First-principles data

crystal	symmetry	case	theory	remark	result
FePS3	C2/m	+2.4% biaxial strain in the (001) plane, other dimensions held	rev-vdW-DF2	not the ground state	mean distance to the closest neighbouring atom 2.136 Å; shortest S–neighbor distance in the first coordination shell 2.048 Å; longest S bond length in the first coordination shell 2.082 Å
ZrSnSe₄	-	2D sheet	DFT-PBEsol	-	mean distance to the closest neighbouring atom 2.685 Å; z_max − z_min of the atomic positions 3.198 Å; a-axis length 3.716 Å; unit-cell parameter b 6.686 Å; mean distance between the zirconium site and the 6 closest atoms 2.688 Å